Calculated properties

* Rb4TlCu3F12 [Im-3m, cubic]: r2SCAN+U computed band gap 0.19 eV